DFT results

At the PW91 level, a delafossite CuRhO₂(11-20) slab (9.2 Å thick film) shows an E_vac − E_VBM of 4.4 eV.